Simulation summary

Formula  Space group  Theory  Mixing enthalpy with respect to I-4 In$_4$P$_2$AsSb and I-4 Al$_4$P$_2$AsSb [meV/atom]
In$_2$Al$_2$P$_2$AsSb  P1  AM05  0.419